According to TM, EuAgCuGe2 (F222) has a calculated bandgap of 0.00 eV. At the DFT (r2SCAN) level, Co3PdNi3 (100) (I4mm, No. 107) (5.0 Å thin film) shows a calculated bandgap of 0.00 eV. At the DFT-PBEsol level, a neutral Cr vacancy (VCr) in a sheet of LiCrBr4 (36 atoms per supercell) shows a workfunction of 6.40 eV. According to DD-RSH-CAM, Ge incorporated on the Zn sublattice (GeZn) in orthorhombic copper zinc silicon selenide (site fraction 1/4) has a calculated largest energy gap near the Fermi level of 1.939 eV and a calculated E_LUMO − E_HOMO of 1.939 eV. Experiment gives undoped Cu2ZnSiSe4 (wurtz-stannite, Pmn21) a band gap of 2.2 eV (indirect, E parallel to c, extrapolated to 0 K).